DFT results

Compound & Space group & Case & Theory & Remark & Result \\
\hline
cubic Al$_{3}$Sc & Pm$\bar{3}$m, No. 221 & unsupported (111) film with a thickness of 0.71 nm, made, 3 atomic planes, ordered array of 3.5 F adatoms per nm² on the upper surface, at 300 K, current flow in the [1$\bar{2}$1] direction & RPBE on rescaled r²SCAN geometries & not checked against measurements & ballistic conductance per width 2.67 G₀/nm; ballistic conductance per cross-sectional area 0.289 ×10¹⁵ S/m²; ratio to the bulk's ballistic conductance per area 0.520; ratio to the bulk's conductivity (at the same constant relaxation time) 0.226; ratio to the clean film's ballistic conductance (along the same crystal direction) 0.824 \\
hexagonal Ru & P6$_{3}$/mmc, No. 194 & unsupported (10$\bar{1}$0) film with a thickness of 0.7 nm, made, atomic layers: 6, termination: Ru on both faces, cut 0.78 Å above the adjacent layer, top-face adsorbate: ordered O, 8.7 at./nm², temperature: 300 K, transport direction: [0001] & r2SCAN & not checked against measurements; magnetic here, unlike the bulk, perhaps spuriously; functionals differ widely on its moments & ballistic conductance per width 6.01 G₀/nm; ballistic conductance per cross-sectional area 0.662 ×10¹⁵ S/m²; ratio to the bulk's ballistic conductance per area 0.394; ratio to the bulk's conductivity (at the same constant relaxation time) 0.137; share of the ballistic conductance in the majority spin channel 59 %; ratio to the clean film's ballistic conductance (along the same crystal direction) 0.584 \\
Mo & Im-3m & free-standing 1.78 nm thick (110) film, 8 atomic layers, with 7.1 H atoms/nm² adsorbed in an ordered layer on the top face, 300 K, current along [001] & RPBE on rescaled r²SCAN geometries & not checked against measurements & ballistic conductance per width 26.9 G₀/nm; ballistic conductance per cross-sectional area 1.16 ×10¹⁵ S/m²; ratio to the bulk's ballistic conductance per area 0.931; ratio to the bulk's conductivity (at the same constant relaxation time) 0.714; ratio to the clean film's ballistic conductance (along the same crystal direction) 0.862 \\
tetragonal TiAl & P4/mmm, No. 123 & unsupported (001) film with a thickness of 0.61 nm, made, indices of the four-atom cell, 3 atomic layers, both faces Al-terminated, 300 K, current along [1-10] & r2SCAN & not checked against measurements & ballistic conductance per width (Fermi level shifted by -0.2 eV) 4.89 G₀/nm; ballistic conductance per width (Fermi level shifted by -0.1 eV) 3.72 G₀/nm; ballistic conductance per width (Fermi level shifted by +0.1 eV) 2.25 G₀/nm; ballistic conductance per width (Fermi level shifted by +0.2 eV) 3.29 G₀/nm \\
cubic NiAl & Pm$\bar{3}$m, No. 221 & unsupported (110) film with a thickness of 1.21 nm, made, 6 atomic planes, ordered array of 8.6 Cl adatoms per nm² on the upper surface, at 300 K, current flow in the [001] direction & RPBE on rescaled r²SCAN geometries & not checked against measurements; the adsorbed atoms are so close that they probably repel and overlap & ballistic conductance per width (Fermi level shifted by -0.2 eV) 13.1 G₀/nm; ballistic conductance per width (Fermi level shifted by -0.1 eV) 13.7 G₀/nm; ballistic conductance per width (Fermi level shifted by +0.1 eV) 13.8 G₀/nm; ballistic conductance per width (Fermi level shifted by +0.2 eV) 13.0 G₀/nm \\
ZrN & Fm-3m & free-standing 1.83 nm thick (100) film, 8 atomic layers, 300 K, current along [011] & r2SCAN & not checked against measurements & ballistic conductance per width (Fermi level shifted by -0.2 eV) 22.4 G₀/nm; ballistic conductance per width (Fermi level shifted by -0.1 eV) 23.0 G₀/nm; ballistic conductance per width (Fermi level shifted by +0.1 eV) 24.1 G₀/nm; ballistic conductance per width (Fermi level shifted by +0.2 eV) 25.4 G₀/nm \\
cubic Rh & Fm$\bar{3}$m, No. 225 & unsupported (100) film with a thickness of 0.76 nm, made, 4 atomic planes, ordered array of 6.9 H adatoms per nm² on the upper surface, at 300 K, current flow in the [011] direction & RPBE on rescaled r²SCAN geometries & not checked against measurements; functionals differ widely on its moments & ballistic conductance per width (Fermi level shifted by -0.2 eV) 15.8 G₀/nm; ballistic conductance per width (Fermi level shifted by -0.1 eV) 18.7 G₀/nm; ballistic conductance per width (Fermi level shifted by +0.1 eV) 13.2 G₀/nm; ballistic conductance per width (Fermi level shifted by +0.2 eV) 11.3 G₀/nm \\
CoSi & P213 & free-standing 1.1 nm thick (100) film, 20 atomic layers, both faces Co/Si-terminated and cut 0.87 Å above the next Co/Si layer, with 5.2 O atoms/nm² adsorbed in an ordered layer on the top face, 300 K, current along the less conductive in-plane <100> axis & r2SCAN & not checked against measurements; magnetic here, unlike the bulk, perhaps spuriously & ballistic conductance per width (Fermi level shifted by -0.2 eV) 2.98 G₀/nm; ballistic conductance per width (Fermi level shifted by -0.1 eV) 2.64 G₀/nm; ballistic conductance per width (Fermi level shifted by +0.1 eV) 2.30 G₀/nm; ballistic conductance per width (Fermi level shifted by +0.2 eV) 2.03 G₀/nm \\
orthorhombic TiSi$_{2}$ & Fddd, No. 70 & unsupported (001) film with a thickness of 0.85 nm, made, a < b < c, 4 atomic layers thick, T = 300 K, transport along [1$\bar{1}$0] & r2SCAN & not checked against measurements & ballistic conductance per width 6.77 G₀/nm; ballistic conductance per cross-sectional area 0.616 ×10¹⁵ S/m²; ratio to the bulk's ballistic conductance per area 0.990; ratio to the bulk's conductivity (at the same constant relaxation time) 0.588 \\
cubic Ir & Fm$\bar{3}$m, No. 225 & unsupported (100) film with a thickness of 0.39 nm, made, 2 ML, T = 300 K, I ∥ [011] & PBEsol on rescaled r²SCAN geometries & not checked against measurements; the relaxation wasn't fully converged; functionals differ widely on its moments & ballistic conductance per width (Fermi level shifted by -0.2 eV) 11.9 G₀/nm; ballistic conductance per width (Fermi level shifted by -0.1 eV) 11.8 G₀/nm; ballistic conductance per width (Fermi level shifted by +0.1 eV) 11.7 G₀/nm; ballistic conductance per width (Fermi level shifted by +0.2 eV) 9.74 G₀/nm \\
CoSi2 & Fm-3m & free-standing 1.88 nm thick (110) film, 10 atomic layers, 300 K, current along [001] & RPBE on rescaled r²SCAN geometries & not checked against measurements & ballistic conductance per width 11.5 G₀/nm; ballistic conductance per cross-sectional area 0.469 ×10¹⁵ S/m²; ratio to the bulk's ballistic conductance per area 0.596; ratio to the bulk's conductivity (at the same constant relaxation time) 0.354 \\
Pt & Fm-3m & free-standing 0.9 nm thick (111) film, 4 atomic layers, 300 K, current along [10-1] & RPBE on rescaled PBEsol geometries & not checked against measurements & ballistic conductance per width (Fermi level shifted by -0.2 eV) 20.7 G₀/nm; ballistic conductance per width (Fermi level shifted by -0.1 eV) 21.4 G₀/nm; ballistic conductance per width (Fermi level shifted by +0.1 eV) 17.7 G₀/nm; ballistic conductance per width (Fermi level shifted by +0.2 eV) 16.3 G₀/nm \\
hexagonal MoP & P$\bar{6}$m2, No. 187 & unsupported (11$\bar{2}$0) film with a thickness of 1.78 nm, made, 11 ML, T = 300 K, I ∥ [1$\bar{1}$00] & r2SCAN & not checked against measurements; magnetic here, unlike the bulk, perhaps spuriously; functionals differ widely on its moments & ballistic conductance per width (Fermi level shifted by -0.2 eV) 7.78 G₀/nm; ballistic conductance per width (Fermi level shifted by -0.1 eV) 8.02 G₀/nm; ballistic conductance per width (Fermi level shifted by +0.1 eV) 8.44 G₀/nm; ballistic conductance per width (Fermi level shifted by +0.2 eV) 8.15 G₀/nm \\
cubic CoAl & Pm$\bar{3}$m, No. 221 & unsupported (111) film with a thickness of 0.73 nm, made, thickness 9 atomic layers, two Al-terminated surfaces, T = 300 K, I ∥ [1$\bar{2}$1] & r²SCAN on rescaled PBEsol geometries & not checked against measurements & ballistic conductance per width (Fermi level shifted by -0.2 eV) 8.85 G₀/nm; ballistic conductance per width (Fermi level shifted by -0.1 eV) 8.20 G₀/nm; ballistic conductance per width (Fermi level shifted by +0.1 eV) 6.45 G₀/nm; ballistic conductance per width (Fermi level shifted by +0.2 eV) 5.75 G₀/nm \\
cubic Nb & Im$\bar{3}$m, No. 229 & unsupported (110) film with a thickness of 0.47 nm, made, 2 ML, T = 300 K, I ∥ [001] & RPBE on rescaled r²SCAN geometries & not checked against measurements & ballistic conductance per width (Fermi level shifted by -0.2 eV) 12.5 G₀/nm; ballistic conductance per width (Fermi level shifted by -0.1 eV) 12.8 G₀/nm; ballistic conductance per width (Fermi level shifted by +0.1 eV) 11.5 G₀/nm; ballistic conductance per width (Fermi level shifted by +0.2 eV) 10.8 G₀/nm \\
RuAl & Pm-3m & free-standing 1.04 nm thick (100) film, 7 atomic layers, both faces Al-terminated, with 5.6 F atoms/nm² adsorbed in an ordered layer on the top face, 300 K, current along [010] & RPBE on rescaled r²SCAN geometries & not checked against measurements & ballistic conductance per width 11.7 G₀/nm; ballistic conductance per cross-sectional area 0.860 ×10¹⁵ S/m²; ratio to the bulk's ballistic conductance per area 0.693; ratio to the bulk's conductivity (at the same constant relaxation time) 0.585; ratio to the clean film's ballistic conductance (along the same crystal direction) 1.15 \\